Formula  System  Method  Remark  Core-level C 1s binding-energy shift (relative to C bonded to 3 H and C in gaseous Ru(EtCp)(dmpd), 1.51 Å from its heavy neighbour) [eV]
amorphous SiO2 surface with OH at an areal density of 4.1 nm⁻²  C atom (in a molecule with no bond to the surface; bonded to 3 H and C; C-C 1.50 Å; one of 2 alike) of intact adsorbed (2,4-dimethylpentadienyl)(ethylcyclopentadienyl)ruthenium, θ = 0.69 nm⁻²  HSE06 ΔSCF on r2SCAN+rVV10 geometries  not checked against measurements; one small patch, and a learned potential made the glass; the surface is metastable, as it has a lower form  0.08